Crystal, Method, Remark, Result
LaSe contact to 4H-SiC(000-1), r²SCAN with HSE06 band edges, this method failed its lab check, E_c − E_F at the interface 2.88 eV; E_F − E_v at the interface 0.26 eV
"crystalline HfMg on an a-ZrO2 substrate, with 2 O/nm² at the interface", r²SCAN, a learned potential made the glass, vacuum work function of the electrode cleaved from the insulator 3.750 eV; unrelaxed work of separation 3.594 J/m2